Calculated properties

1. monoclinic NaInSe₂ (C2/m): PET-OMAD-S (machine-learned potential) VRH shear modulus G 22.95 GPa, isotropic Young's modulus in the Voigt–Reuss–Hill (VRH) scheme 57.93 GPa, max. Γ phonon freq. (computed cell) 198.9 cm^-1, ν_VRH 0.262, longitudinal sound velocity v_l (polycrystalline) 3.718 km s⁻¹, speed of sound (shear waves, polycrystal) 2.110 km s⁻¹
2. tetragonal ordered AgBr₀.₅Cl₀.₅ (P4/mmm): PBE VRH shear modulus G 8.09 GPa, isotropic Young's modulus in the Voigt–Reuss–Hill (VRH) scheme 22.77 GPa, max. Γ phonon freq. (computed cell) 142.1 cm^-1, ν_VRH 0.407, longitudinal sound velocity v_l (polycrystalline) 2.973 km s⁻¹, speed of sound (shear waves, polycrystal) 1.176 km s⁻¹
3. tetragonal LiAlGeO₄ (I-4): PBEsol VRH shear modulus G 34.31 GPa, isotropic Young's modulus in the Voigt–Reuss–Hill (VRH) scheme 86.56 GPa, elastic modulus C11 81.53 GPa, elastic modulus C12 34.10 GPa, elastic modulus C13 57.16 GPa
4. rhombohedral TaNb₂B₆ (R-3m): PBE VRH shear modulus G 209.2 GPa, isotropic Young's modulus in the Voigt–Reuss–Hill (VRH) scheme 507.6 GPa, max. Γ phonon freq. (computed cell) 799.9 cm^-1, enthalpy of mixing ΔH_mix from the P6/mmm end members TaB₂ and NbB₂ -3.658 meV per atom, ν_VRH 0.213, longitudinal sound velocity v_l (polycrystalline) 8.156 km s⁻¹